With PBEsol+SOC, we obtain for silver on the aluminum site ($\mathrm{Ag_{Al}}$) in delafossite copper aluminum dioxide in R-3m, No. 166 (sublattice concentration 1/16) a net μ$_{spin}$ per cell of 1.988 μ_B, a maximum local spin moment of 0.609 μ_B and a max. abs. orbital moment on a single atom of 0.079 μ_B.
With SevenNet-l3i5 (machine-learned potential), we obtain for Ca$_2$Nb$_3$Ru$_6$Ta in I4mm, No. 107 a VRH shear modulus G of 42.38 GPa, a polycrystalline Young's modulus (Hill) of 114.4 GPa, a highest zone-center phonon frequency of the computed cell of 230.2 cm-1, an energy of mixing ΔE$_{mix}$ (reference states: CaNb$_2$Ru$_3$ and CaTa$_2$Ru$_3$, both in space group P4/mmm) of -3.372 meV per atom, a Poisson's ratio (Hill) of 0.350 and a longitudinal wave velocity of the polycrystalline aggregate of 4.476 km s⁻¹.